Computed values

At the ωB97X-D3(BJ) level, the reactant-side complex (gas-phase protolysis, Ti(CH$_{3}$O)I$_{3}$ + CH$_{3}$OH → Ti(CH$_{3}$O)$_{2}$I$_{2}$ + HI) (singlet) shows a H–I distance (bond formed in the reaction) of 2.72 Å and a Mayer bond index of the H-I bond that the reaction creates of 0.04.
At the ωB97X-D3(BJ) level, the transition state for the protolysis reaction HfI4 + (CH3)2NNH2 → Hf(CH3N(CH3)NH)I3 + HI in the gas phase (elementary reaction 1 of 2 in the spin-singlet route) shows a H–I distance (bond formed in the reaction) of 2.18 Å and a Mayer bond index of the H-I bond that the reaction creates of 0.44.